First-principles data

At the DFT-r2SCAN level, CaScS2F(001) in P4/nmm (outermost layer S, subsurface Sc) shows a tensile surface stress averaged over directions of 2.4 N/m.
At the r2SCAN+rVV10 with HSE06 band edges level, a N dopant on a Se site in Ba2BiInSe5 in Cmc2_1 (site 4a at 0 0.04 0.63) (remark: further charges may be stable) shows a zero phonon line (electron capture at charge 0) of 1.46 eV, a relaxation energy (electron capture at charge 0) of 0.40 eV, a mean phonon energy (electron capture at charge 0) of 19 meV, a lower bound on the Huang Rhys factor (electron capture at charge 0) of 20.5, a classical barrier to nonradiative capture (electron capture at charge 0) of 0.71 eV and an emission peak if radiative (electron capture at charge 0) of 1.06 eV.
At the r2SCAN with HSE06 band edges level, a C dopant on an O site in ceria (ceric oxide) (remark: further charges may be stable) shows a unpaired electrons (charge 0) of 2, a unpaired electrons (charge -1) of 1 and a unpaired electrons (charge -2) of 0.00.
According to DFT-r2SCAN, α-yttrium dicarbide(001) (outermost layer C, subsurface Y) has a work function of 4.22 eV.
At the r2SCAN with HSE06 band edges level, a Cl dopant on an O site in CsSm(CO3)2 in C2/c (site 8f at 0.09 0.38 0.1, in the growth that favours it most) shows a formation energy with Fermi level at valence band top (charge +1) of -0.06 eV, a formation energy with Fermi level at valence band top (charge 0) of 3.29 eV and a formation energy with Fermi level at valence band top (charge -1) of 6.98 eV.
At the DFT-r2SCAN level, PbPt2O4(001) in P-1 (outermost layer half a layer of Pt, subsurface Pb) shows a tensile surface stress averaged over directions of 0.6 N/m.
At the DFT-r2SCAN level, Sm2Cr2C3(100) in C2/m (outermost layer half a layer of C, subsurface Sm) shows a tensile surface stress averaged over directions of 1.3 N/m.
At the DFT-r2SCAN level, a small electron polaron in BiZn2VO6 in P-1 shows a trapping energy of 0.60 eV, a level below conduction band of 1.41 eV, a distortion energy of 0.81 eV and a hopping barrier of 0.27 eV.
At the DFT-r2SCAN level, the (010) surface of Sr2Ga2S5 in Pbca (ending in S over S and 2 Sr) shows an outer atoms move out from slab middle (S) of 0.11 Å.
According to HSE06 on a learned potential's paths, Va_{Al} migration in alumotantite (aluminum orthotantalate) (ion charge: 3, path: the easiest) has a migration barrier of 1.73 eV.
According to DFT-HSE06, a vacancy of Zn next to a vacancy of Zn in zinc-blende ZnSe in F-43m (remark: v_Zn–v_Zn can rearrange into a lower defect) has a metastable transition level above valence band (-1/-2) of 0.69 eV and a metastable transition level below conduction band (-1/-2) of 1.73 eV.
According to r2SCAN with HSE06 band edges, Co at an interstitial site in diamond cubic elemental silicon in Fd-3m has a transition level above valence band (+1/0) of 0.80 eV and a transition level below conduction band (+1/0) of 0.35 eV. When Si (Fd-3m) is measured, the defect level above the valence band is 0.31 eV (for Co, donor, assigned to interstitial Co, site assignment unconfirmed).